Simulation summary

We ran r²SCAN on AuCu (P6/mmm, No. 191) and found that its lowest optical phonon at the zone centre (negative if imaginary) is -42.68 cm⁻¹.
We ran GGA-PBEsol on α-O<sub>2</sub>Pb (-1% uniaxial strain along [100]) and found that its lowest optical phonon at the zone centre (negative if imaginary) is 78.29 cm⁻¹.
When Bi<sub>2</sub>CaO<sub>6</sub> (P-31m, No. 162) (+0.5% biaxial strain in the (0001) plane) is calculated with HSE, the lowest optical phonon at the zone centre (negative if imaginary) is 80.39 cm⁻¹.
When FeGaPb (F-43m) is calculated with vdW-DF-cx (remark: not the ground state), the lowest optical phonon at the zone centre (negative if imaginary) is 121.6 cm⁻¹.
We ran PET-OMAD-S (machine-learned potential) on Y2IrIn (P4/mmm) and found that its lowest optical phonon at the zone centre (negative if imaginary) is 80.74 cm⁻¹.
We ran r²SCAN+D3(BJ) on HfS<sub>6</sub>SnTi (R3, No. 146) and found that its lowest optical phonon at the zone centre (negative if imaginary) is 40.03 cm⁻¹.
When CdMgS<sub>2</sub> (P4/mmm, No. 123) is calculated with GGA-PBEsol, the lowest optical phonon at the zone centre (negative if imaginary) is 75.62 cm⁻¹.
We ran GGA-PBEsol on BaLaTe<sub>2</sub> (P4/mmm, No. 123) and found that its lowest optical phonon at the zone centre (negative if imaginary) is 47.78 cm⁻¹, its resistivity from phonons at 300 K (in the basal plane) is 27.31 μΩ cm, its resistivity from phonons at 300 K (along c) is 25.20 μΩ cm, its electron-phonon coupling constant λ is 0.232 and its electrons' mean free path at 300 K is 9.600 nm.
When Pb2Sn2HgS5 (Cm) (+1.5% biaxial strain in the (010) plane) is calculated with r²SCAN, the lowest optical phonon at the zone centre (negative if imaginary) is 23.92 cm⁻¹.
When Ti4PtPd (P4/mmm) is calculated with GGA-PBEsol, the lowest optical phonon at the zone centre (negative if imaginary) is 92.99 cm⁻¹.
When BiNbO<sub>4</sub> (Cmc2<sub>1</sub>, No. 36) (+2% biaxial strain in the (001) plane) is calculated with r²SCAN, the lowest optical phonon at the zone centre (negative if imaginary) is -234.4 cm⁻¹, the mean electronic relative permittivity is 5.954 and the long-wavelength refractive index (mean over directions) is 2.440.
When WMnFeAl (F-43m) (-1% biaxial strain in the (001) plane) is calculated with HSE, the lowest optical phonon at the zone centre (negative if imaginary) is 189.8 cm⁻¹.
When Ag<sub>2</sub>GeHgTe<sub>4</sub> (I-4, No. 82) (+1.5% biaxial strain in the (001) plane, other dimensions held) is calculated with GGA-PBEsol, the lowest optical phonon at the zone centre (negative if imaginary) is 26.78 cm⁻¹.
When CdLi<sub>2</sub>Se<sub>2</sub>SiTe<sub>2</sub> (C2, No. 5) is calculated with r²SCAN, the lowest optical phonon at the zone centre (negative if imaginary) is 50.19 cm⁻¹, the mean electronic relative permittivity is 5.915 and the long-wavelength refractive index (mean over directions) is 2.432.
We ran r²SCAN+D3(BJ) on AlSSi (R-3m, No. 166) (at 4 GPa) and found that its lowest optical phonon at the zone centre (negative if imaginary) is 85.68 cm⁻¹, its mean lattice thermal conductivity at 300 K is 28.57 W/(m K), its lattice thermal conductivity across the c axis at 300 K is 37.62 W/(m K), its lattice thermal conductivity along the c axis at 300 K is 10.49 W/(m K) and its mean lattice thermal conductivity at 300 K with a single isotope of each element is 29.16 W/(m K).
When Ba<sub>3</sub>Pb<sub>2</sub>S<sub>6</sub>Sn (C2, No. 5) is calculated with GGA-PBEsol, the lowest optical phonon at the zone centre (negative if imaginary) is 29.84 cm⁻¹, the mean electronic relative permittivity is 8.483 and the long-wavelength refractive index (mean over directions) is 2.913.
We ran r²SCAN+D3(BJ) on chalcopyrite BCuSe<sub>2</sub> (+1.5% biaxial strain in the (001) plane, other dimensions held) and found that its lowest optical phonon at the zone centre (negative if imaginary) is 76.46 cm⁻¹, its mean electronic relative permittivity is 8.820 and its long-wavelength refractive index (mean over directions) is 2.970.
We ran r²SCAN on AlAsGa<sub>4</sub>P<sub>4</sub> (Imm2, No. 44) (+0.8% biaxial strain in the (010) plane) and found that its lowest optical phonon at the zone centre (negative if imaginary) is 72.57 cm⁻¹, its mean electronic relative permittivity is 9.336 and its long-wavelength refractive index (mean over directions) is 3.055.
We ran r²SCAN+D3(BJ) on InS<sub>3</sub>Sb (C2/m, No. 12) (+1% biaxial strain in the (100) plane, other dimensions held) and found that its lowest optical phonon at the zone centre (negative if imaginary) is -38.46 cm⁻¹.
When HfTiTe4 (P2/m) is calculated with HSE06+D3(BJ), the lowest optical phonon at the zone centre (negative if imaginary) is 71.06 cm⁻¹.
We ran r²SCAN on Cl<sub>6</sub>Pb<sub>2</sub>RbTl (R3, No. 146) (on the lattice of KTlPb2Cl6) and found that its lowest optical phonon at the zone centre (negative if imaginary) is 37.52 cm⁻¹.
We ran PET-MAD-S 1.6 (machine-learned potential) on CdMgO<sub>3</sub>Zn (P3m1, No. 156) and found that its lowest optical phonon at the zone centre (negative if imaginary) is 52.43 cm⁻¹, its mean lattice thermal conductivity at 300 K is 18.26 W/(m K), its lattice thermal conductivity across the c axis at 300 K is 22.52 W/(m K), its lattice thermal conductivity along the c axis at 300 K is 9.727 W/(m K) and its mean lattice thermal conductivity at 300 K with a single isotope of each element is 19.51 W/(m K).
When CaF<sub>6</sub>Si (Fm-3m, No. 225) is calculated with r²SCAN, the lowest optical phonon at the zone centre (negative if imaginary) is -33.98 cm⁻¹, the mean electronic relative permittivity is 1.784, the long-wavelength refractive index (mean over directions) is 1.335 and the birefringence (extraordinary less ordinary index) is 0.000.
We ran PET-OMAD-S (machine-learned potential) on Ag<sub>2</sub>SrTe<sub>2</sub> (P-3m1, No. 164) and found that its lowest optical phonon at the zone centre (negative if imaginary) is 36.26 cm⁻¹.